Simulation summary

According to LAK on r2SCAN geometries, an O atom (bonded to 2 Ga and 2 Zn; 2.81 Å from the defect) at an O vacancy holding one H (charge -1; as H on metal; the missing O was bonded to 2 Ga and 1 Zn; nearest metals Ga at 1.7 Å, Zn at 2.0 Å, Ga at 2.5 Å, Zn at 3.0 Å and Ga at 3.1 Å) in non-crystalline Ga-Zn oxide of metal composition Ga:Zn = 2:1 (remark: such values missed their lab check; a learned potential made the glass; metals trap two of the electrons) has a quadrupole coupling C_Q of ¹⁷O of -3.69 MHz.
According to r2SCAN, an O atom (bonded to 3 In at 2.08 to 2.21 Å) in amorphous In-Ga-Zn oxide (In:Ga:Zn = 3:2:1) (defect-free, quenched sample 4) (remark: such values missed their lab check; a learned potential made the glass) has a quadrupole coupling C_Q of ¹⁷O of 5.48 MHz and a field-gradient asymmetry η of 0.23.
According to r2SCAN, an O atom (bonded to 2 Ga; 3.19 Å from the defect) at interstitial H (charge -1; as a hydroxyl; nearest metals Ga at 2.3 Å, Ga at 2.5 Å, Ga at 2.6 Å, Ga at 2.7 Å and Ga at 2.7 Å) in amorphous In-Ga oxide (In:Ga = 1:5) (remark: such values missed their lab check; a learned potential made the glass; metals trap two of the electrons, and in HSE06 such forms are almost never as stable as charge +1; includes a lasting rearrangement of the glass) has a quadrupole coupling C_Q of ¹⁷O of 5.79 MHz and a field-gradient asymmetry η of 0.79.
According to HSE06 on r2SCAN geometries, an O atom (bonded to 2 Ga and 1 Zn; 3.90 Å from the defect) at an O vacancy holding one H (charge +1; as H on metal; the missing O was bonded to 2 Ga and 1 Zn; nearest metals Zn at 1.9 Å, Ga at 2.0 Å, Ga at 3.1 Å, Zn at 3.3 Å and Zn at 3.5 Å) in amorphous Ga-Zn oxide (Ga:Zn = 1:1) (remark: such values missed their lab check; a learned potential made the glass) has a quadrupole coupling C_Q of ¹⁷O of 5.16 MHz.
According to HSE06 on r2SCAN geometries, an O atom (bonded to 3 In; 3.15 Å from the defect) at interstitial H (charge -1; as a hydroxyl; nearest metals In at 2.6 Å, In at 2.7 Å, In at 2.8 Å, In at 2.8 Å and In at 2.9 Å) in amorphous In2O3 (remark: such values missed their lab check; a learned potential made the glass; metals trap two of the electrons, and in HSE06 such forms are almost never as stable as charge +1; includes a lasting rearrangement of the glass; the sign means little, as η is near 1) has a quadrupole coupling C_Q of ¹⁷O of -4.17 MHz.
According to HSE06 on r2SCAN geometries, an O atom (bonded to 1 In, 1 Ga and 1 Zn at 1.82 to 2.16 Å) in amorphous In-Ga-Zn oxide (In:Ga:Zn = 3:1:1) (defect-free, quenched sample 5) (remark: such values missed their lab check; a learned potential made the glass; the sign means little, as η is near 1) has a quadrupole coupling C_Q of ¹⁷O of 5.60 MHz.
At the HSE06 on r2SCAN geometries level, an O atom (bonded to 3 In and 1 Zn; 3.57 Å from the defect) at interstitial H (charge +1; as a hydroxyl; nearest metals In at 2.6 Å, In at 2.8 Å, In at 2.9 Å, In at 2.9 Å and In at 3.1 Å) in amorphous In-Zn oxide (In:Zn = 5:1) (remark: such values missed their lab check; a learned potential made the glass) shows a quadrupole coupling C_Q of ¹⁷O of -2.32 MHz.
At the HSE06 on r2SCAN geometries level, an O atom (bonded to 4 In; 3.09 Å from the defect) (the lower in coupling of 2 such) at an O vacancy holding two H (charge +2; as one H on metal and a hydroxyl; the missing O was bonded to 2 In and 1 Ga; nearest metals Ga at 1.8 Å, In at 2.0 Å, In at 2.3 Å, In at 3.2 Å and In at 3.5 Å) in amorphous In-Ga-Zn oxide (In:Ga:Zn = 10:1:1) (remark: such values missed their lab check; a learned potential made the glass) shows a quadrupole coupling C_Q of ¹⁷O of -1.84 MHz.
At the r2SCAN level, an O atom (bonded to 2 In and 1 Ga; 3.96 Å from the defect) at interstitial H (charge -1; as a hydroxyl; nearest metals Zn at 2.4 Å, Zn at 2.4 Å, Zn at 2.4 Å, Ga at 2.6 Å and In at 2.7 Å) in a-InGaZnO (In:Ga:Zn = 1:3:2) (remark: such values missed their lab check; a learned potential made the glass; metals trap two of the electrons, and in HSE06 such forms are almost never as stable as charge +1; includes a lasting rearrangement of the glass) shows a quadrupole coupling C_Q of ¹⁷O of 3.92 MHz and a field-gradient asymmetry η of 0.60.
According to r2SCAN, an O atom (bonded to 1 In, 1 Ga and 1 Zn; 3.38 Å from the defect) at interstitial H (charge -1; as a hydroxyl; nearest metals Ga at 2.4 Å, Ga at 2.6 Å, Ga at 2.6 Å, Zn at 2.7 Å and Zn at 2.8 Å) in a-InGaZnO (In:Ga:Zn = 1:1:4) (remark: such values missed their lab check; a learned potential made the glass; it may ionize in a larger cell; metals trap two of the electrons, and in HSE06 such forms are almost never as stable as charge +1; includes a lasting rearrangement of the glass) has a quadrupole coupling C_Q of ¹⁷O of 5.37 MHz and a field-gradient asymmetry η of 0.42.
At the r2SCAN level, an O atom (bonded to 4 In at 2.12 to 2.23 Å) in non-crystalline In-Ga oxide of metal composition In:Ga = 1:2 (quenched, defect-free, sample ID 4) (remark: such values missed their lab check; a learned potential made the glass) shows a quadrupole coupling C_Q of ¹⁷O of 2.15 MHz and a field-gradient asymmetry η of 0.31.
According to LAK on r2SCAN geometries, an O atom (bonded to 1 In and 4 Zn; to 1 In and 3 Zn without the defect; 2.85 Å from the defect) at an O vacancy (charge +2; the missing O was bonded to 1 In and 3 Zn; nearest metals Zn at 1.9 Å, Zn at 2.3 Å, In at 2.3 Å, Zn at 2.6 Å and Zn at 2.9 Å) in non-crystalline In-Zn oxide of metal composition In:Zn = 1:2 (remark: such values missed their lab check; a learned potential made the glass; the sign means little, as η is near 1) has a quadrupole coupling C_Q of ¹⁷O of -2.24 MHz.
At the HSE06 on r2SCAN geometries level, an O atom (bonded to 2 In and 1 Ga; 3.37 Å from the defect) at an O vacancy (charge +2; the missing O was bonded to 2 In and 1 Ga; nearest metals Ga at 2.1 Å, In at 2.3 Å, In at 3.2 Å, In at 3.2 Å and Zn at 4.0 Å) in low-density a-InGaZnO4 (ρ = 4.75 g/cm³) (remark: such values missed their lab check; a learned potential made the glass; includes a lasting rearrangement of the glass) shows a quadrupole coupling C_Q of ¹⁷O of 4.81 MHz.
According to LAK on r2SCAN geometries, an O atom (bonded to 2 In and 2 Zn; 2.94 Å from the defect) at an O vacancy with one H 4.1 Å away (charge -1; as H on metal; the missing O was bonded to 3 In and 1 Ga; the metals nearest to the vacant site are In at 1.6 Å, In at 1.7 Å, In at 2.5 Å, In at 3.3 Å and In at 3.4 Å) in a-InGaZnO (In:Ga:Zn = 4:1:1) (remark: such values missed their lab check; a learned potential made the glass; it may ionize in a larger cell; metals trap two of the electrons, and in HSE06 such forms are almost never as stable as charge +1) has a quadrupole coupling C_Q of ¹⁷O of -1.86 MHz.
According to r2SCAN, an O atom (bonded to 4 In; 3.16 Å from the defect) at an O vacancy holding two H (charge 0; as two H on metals; the missing O was bonded to 2 In, 1 Ga and 1 Zn; nearest metals In at 2.0 Å, In at 2.2 Å, Ga at 2.3 Å, Zn at 2.8 Å and Ga at 3.3 Å) in a-InGaZnO (In:Ga:Zn = 3:1:2) (remark: such values missed their lab check; a learned potential made the glass; includes a lasting rearrangement of the glass) has a quadrupole coupling C_Q of ¹⁷O of 1.10 MHz and a field-gradient asymmetry η of 0.77.
According to HSE06 on r2SCAN geometries, an O atom (bonded to 1 In and 2 Zn; 3.62 Å from the defect) at an O vacancy with one H 3.1 Å away (charge -1; as H on metal; the missing O was bonded to 1 In, 1 Ga and 2 Zn; the metals nearest to the vacant site are In at 1.7 Å, In at 2.1 Å, Zn at 2.2 Å, Ga at 2.7 Å and Zn at 3.2 Å) in a-InGaZnO (In:Ga:Zn = 1:1:2) (remark: such values missed their lab check; a learned potential made the glass; metals trap two of the electrons, and in HSE06 such forms are almost never as stable as charge +1; includes a lasting rearrangement of the glass) has a quadrupole coupling C_Q of ¹⁷O of 5.12 MHz.